Computed values

Task: estimate the BEEF-vdW, on RPBE's structures result for the (001) surface of MnFe4SiB2 (space group I4/mcm).
Answer: H adsorption energy (BEEF-vdW) -0.38 eV, Cl adsorption energy (BEEF-vdW) -1.42 eV and BEEF-vdW adsorption energy of H relative to that of Cl 1.04 eV